Simulation summary

compound; space group; functional; result
C14H4Br10; #2; r2SCAN+rVV10; "mean net atomic charge of C from Bader analysis 0.00 e; mean net atomic charge of H from Bader analysis 0.05 e; mean net atomic charge of Br from Bader analysis -0.02 e"
IrCoHf2Sb2; #6; r2SCAN; "number of electrons in occupied 5s states per Sb atom 1.5; centroid of the occupied Sb 5s PDOS (E_VBM = 0) -10.27 eV; number of electrons in occupied 5p states per Sb atom 3.6; centroid of the occupied Sb 5p PDOS (E_VBM = 0) -3.76 eV"
CoLa4Sb2; #139; r2SCAN+rVV10; "unscreened Drude plasma frequency ħω_p 2.50 eV; lowest plasmon energy 11.03 eV; solar absorptance αs (opaque) 55 %; T_vis of a 10 nm film 35 %; width of the photon-energy range with hyperbolic dispersion 0.00 eV; ⟨ε2^inter⟩ (800–2500 nm) 22"
C30H48O; P1; r2SCAN+rVV10; mean atomic volume 7.4 A^3/atom
Np5LiS8; #1; r2SCAN; net spin moment 1.43 μ_B/atom
RhNbGe; #62; r2SCAN; "unscreened Drude plasma frequency ħω_p 1.63 eV; minimum principal-axis bare plasma energy ħω_p,min 1.45 eV; lowest plasmon energy 21.78 eV; solar absorptance αs (opaque) 42 %; T_vis of a 10 nm film 18 %; width of the photon-energy range with hyperbolic dispersion 0.00 eV"
HfMn2Li3Se6; #12; r2SCAN; calculated insulating-spin bandgap 1.51 eV
Ca2Ra2Sb2O; #139; r2SCAN+rVV10; energy spacing of the two uppermost valence bands 0.00 eV
diammonium hexachloropalladate; #225; r2SCAN+rVV10 shifted to the HSE06 gap; "direct-transition absorption coefficient α(589 nm) 0.00 per μm; η_max of an ideal 0.5 μm thick solar cell (direct transitions only) 7.4 %"
CaCu3P4O14; #14; HSE06; calculated direct band gap 3.92 eV
Ru5Si3; #55; r2SCAN; "bare plasma frequency ωpl 3.05 eV; rms band velocity at the Fermi level 2.63 ×10⁵ m/s; interconnect figure of merit ρλ 15.8 ×10⁻¹⁶ Ω m²; lowest plasma frequency ωp 2.40 eV; maximum Drude plasma frequency 4.01 eV; figure of merit ρλ along the optimal transport axis 10.1 ×10⁻¹⁶ Ω m²"
Ni3GeAs; #59; r2SCAN; mean atomic volume 12.6 A^3/atom
Gd2InSbO7; Imma; r2SCAN; "Sb NQCC (absolute value) 153 MHz; highest-frequency Sb NQR line 44.8 MHz"
CsTl2Sn2Cl7; Imm2; r2SCAN+rVV10; E_form -1.38 eV/atom
CrCoSbO6; #102; r2SCAN+U; mean atomic volume 10.0 A^3/atom
FeMo3B3; #63; r2SCAN; "Vzz(Fe) 1.56 ×10²¹ V/m²; η of the EFG at Fe 0.58"
Ca2CmSbO6; Pc; r2SCAN; E_form -2.86 eV/atom
orthorhombic lutetium chromite; -; r2SCAN+U; "m*_DOS (electrons) 4.4 mₑ; CB effective density of states at 300 K 2.3e+20 cm⁻³; energy offset of the next same-spin conduction band 0.00 eV; hole effective mass mp* 4.2 mₑ; m*_DOS,h 10 mₑ; Nv at 300 K 7.9e+20 cm⁻³"
V2TiSb; #131; r2SCAN; "stiffness matrix element C11 251 GPa; stiffness matrix element C12 38.3 GPa; stiffness matrix element C13 57.4 GPa; stiffness matrix element C33 204 GPa; stiffness matrix element C44 56.4 GPa; stiffness matrix element C66 44.0 GPa"
Mg2KRbAs2; #99; r2SCAN+rVV10 shifted to the HSE06 gap; "ordinary refractive index at 589 nm 2.93; refractive index for 589 nm light polarised parallel to the c-axis 2.81"
AgLiAt2; #156; r2SCAN+rVV10; "mean net atomic charge of Li from Bader analysis 0.89 e; mean net atomic charge of Ag from Bader analysis 0.24 e; mean net atomic charge of At from Bader analysis -0.57 e"
V4TiFeO12; #5; r2SCAN+U; "stiffness matrix element C11 103 GPa; stiffness matrix element C12 54.2 GPa; stiffness matrix element C13 29.8 GPa; stiffness matrix element C22 103 GPa; stiffness matrix element C23 29.0 GPa; stiffness matrix element C33 89.7 GPa"
SnPt2Mg3Ca2; #8; r2SCAN; "average volume of calcium atoms by Bader partitioning 15.1 Å³; average volume of magnesium atoms by Bader partitioning 10.8 Å³; average volume of platinum atoms by Bader partitioning 42.4 Å³; average volume of tin atoms by Bader partitioning 32.9 Å³"
CaPt5As; P4/mmm; r2SCAN; "unscreened Drude plasma frequency ħω_p 4.44 eV; minimum principal-axis bare plasma energy ħω_p,min 4.11 eV; solar absorptance αs (opaque) 41 %; T_vis of a 10 nm film 15 %; width of the photon-energy range with hyperbolic dispersion 0.00 eV; ⟨ε2^inter⟩ (800–2500 nm) 27"